compound  functional  remark  thermochemical threshold energy at 0 K [eV]
gas-phase dissociative electron attachment e⁻ + LaCl2(NHMe) → LaCl(NHMe)⁻ + Cl  r²SCAN-D4//ωB97X-D3(BJ)  not checked against measurements  4.69